DFT results

The (0001) surface of MgCd2As2 (P-3m1) was studied in r2SCAN+rVV10, where its surface energy γ equals 0.73 J m-2.